crystal; symmetry; functional; E_surf [J m⁻²]
Ti6O(11-23) slab; P-31c; r²SCAN; 2.23